Ti_Hf-Zr_Hf in baddeleyite-type HfO₂ (charge -1, spin 1/2, about C1 symmetry, nucleus: Hf with 7 O at 2.07 to 2.26 Å, 3.41 Å from the atom with the most spin) was studied in hybrid DFT (HSE06) (remark: hardly checked against measurements for such a metal; the isotropic part lacks core polarization), where its Hf-177 isotropic HFCC equals 4.97 MHz and its dipolar ¹⁷⁷Hf hyperfine coupling constant T (A∥ = a_iso + 2T) equals -0.14 MHz.